| compound | system | functional | remark | core-level Mo 3d5/2 binding energy (from the Fermi level, calibrated to one measured line) [eV] | core-level Mo 3d5/2 binding-energy shift (relative to the substrate's own line) [eV] |
|---|---|---|---|---|---|
| bare Mo(110) | surface Mo atom (bonded to 10 Mo, and to Se of the adsorbate; level with the adsorbate-free surface's top heavy atom; one of 3 alike) beside reacted H2Se (split into Se (on Mo) and 2 × H (on Mo)), coverage 0.89 per nm² | PBEsol ΔSCF on r2SCAN+rVV10 geometries | its lab check passed, but had no case like this; other products may be lower | 227.75 | -0.14 |